Computed values

MoVNb$_{2}$ (F$\bar{4}$3m, no. 216) by HSE06 => theoretical E$_{gap}$ 0.0 eV
Ca2CoTeO6 (P21/c), (010) surface, 5.6 Å film by PBEsol => theoretical E$_{gap}$ 0.2 eV
Zn$_{2}$Ca$_{2}$Sr(1 0 0) (Cmmm, no. 65), film thickness 4.4 Å by HSE06 => theoretical E$_{gap}$ 0.0 eV
GaInCa$_{3}$, slab cut parallel to the (001) plane, thickness ≈ 8 Å, indexed as {110} in the underlying tetragonal cell, Li substituted for the outermost Ca by MS-B86bl => theoretical E$_{gap}$ 0.0 eV
Nb$_{2}$Ta$_{9}$ (C2/m, no. 12) by HSE06 => theoretical E$_{gap}$ 0.0 eV
GaAlSrS$_{4}$ (I222, no. 23) by PBEsol => theoretical E$_{gap}$ 3.2 eV
Al$_{2}$CuAg$_{2}$(11$\bar{2}$0) (R3m, no. 160), film thickness 4.3 Å by r2SCAN+rVV10 => theoretical E$_{gap}$ 0.0 eV
half-Heusler ZrIrAs (F-43m), (110) surface, 17.2 Å film by HSE12s => theoretical E$_{gap}$ 0.4 eV
Cd$_{2}$Si$_{2}$SbPAs$_{2}$ (C2, no. 5) by TASK => theoretical E$_{gap}$ 1.5 eV
RhAuGeS$_{4}$ (Imma, no. 74) by GW (G0W0 from r2SCAN) => theoretical E$_{gap}$ 1.3 eV
Cu$_{2}$Au$_{3}$(0 0 1) (Immm, no. 71), film thickness 22.5 Å by PBEsol => theoretical E$_{gap}$ 0.0 eV
CoIrSrB$_{2}$ (I$\bar{4}$m2, no. 119) by PBEsol => theoretical E$_{gap}$ 0.0 eV
Rh3Pd (P4/mmm) by PBEsol => theoretical E$_{gap}$ 0.0 eV
RuV$_{3}$Zr$_{2}$(10$\bar{1}$0) (P6$_{3}$/mmc, no. 194), film thickness 4.5 Å by HSE06 => theoretical E$_{gap}$ 0.0 eV
Al$_{2}$Ca$_{3}$Ge$_{4}$(1 1 0) (C2/m, no. 12), film thickness 15.4 Å by PBEsol => theoretical E$_{gap}$ 0.0 eV
GeAs$_{2}$Te$_{4}$ (R$\bar{3}$m, no. 166), atomically thin sheet, 1 layer thick by r2SCAN => theoretical E$_{gap}$ 0.6 eV